{"formula": "InAl₄N₂P₃", "sg": "R3m", "case": "(0001) plane strained biaxially by +1%", "xc": "evGW0@r2SCAN", "calculated Eg (direct) [eV]": 1.009}
{"formula": "TaMoS₂Te₂", "sg": "R3m", "xc": "r2SCAN+D3(BJ)", "near-Fermi-level density of states (DOS, window half-width ≈ 0.2 eV) [states/eV per atom]": 0.528}
{"formula": "CoPdNi", "sg": "Imm2", "xc": "PBEsol+DMFT", "maximum long-time d-shell magnetic moment in the paramagnetic phase [Bohr magnetons]": 1.612, "largest instantaneous d-shell magnetic moment [Bohr magnetons]": 1.877, "QP mass enhancement": 4.319}
{"formula": "Ta₂Nb₂CN₃", "sg": "Cm", "case": "-3% [100] uniaxial strain", "xc": "r²SCAN", "distance from tantalum to the furthest atom in its first coordination sphere [angstrom]": 2.237, "average transverse strain [%]": 0.788}
{"formula": "CoGaB₂O₆", "sg": "R3̄", "case": "spin-polarized, FM", "xc": "HSE", "net spin moment [μ_B/atom]": 0.4}
{"formula": "Zr₃NbSe₈", "sg": "P6̄m2", "xc": "HSE06+D3(BJ)", "near-Fermi-level density of states (DOS, window half-width ≈ 0.4 eV) [states/eV per atom]": 0.236}
{"formula": "TlInCl₆", "sg": "C2", "case": "(001) plane strained biaxially by -3.6%", "xc": "mBEEF", "calculated energy band gap [eV]": 3.1}
{"formula": "Pb5Si10C", "sg": "P3m1", "case": "on the lattice of Sn5Si10C", "xc": "SCAN", "calculated energy band gap [eV]": 0.0}
{"formula": "Sn₂GeSi", "sg": "P6̄m2", "xc": "HSE", "calculated Eg (direct) [eV]": 0.426}
{"formula": "Ba₄PtAg", "sg": "C2/m", "xc": "r2SCAN+rVV10", "volume per atom [Å³/atom]": 48}
{"formula": "CaPt6B2", "sg": "P6/mmm", "xc": "r2SCAN+SOC", "volume per atom [Å³/atom]": 16}
{"formula": "zinc-blende MgSe", "sg": "F-43m", "case": "-3% biaxial strain in the (001) plane", "xc": "DFT-LDA", "volume per atom [Å³/atom]": 25}
{"formula": "GaAl₅P₅N", "sg": "P3m1", "xc": "HSE", "calculated Eg (direct) [eV]": 1.409}
{"formula": "Hf₃TiN₂", "sg": "Amm2", "case": "(001) plane strained biaxially by -1%", "xc": "OFR2", "near-Fermi-level density of states (DOS, window half-width ≈ 0.2 eV) [states/eV per atom]": 0.429}
{"formula": "Ti₄C₂TeSe", "sg": "P6̄m2", "xc": "GGA-PBEsol", "remark": "without LO-TO splitting", "highest Γ-point phonon frequency [cm-1]": 592}
{"formula": "Ta₃TeSe₅", "sg": "Cm", "xc": "HSE06+D3(BJ)", "remark": "doubtful", "near-Fermi-level density of states (DOS, window half-width ≈ 0.2 eV) [states/eV per atom]": 0.331}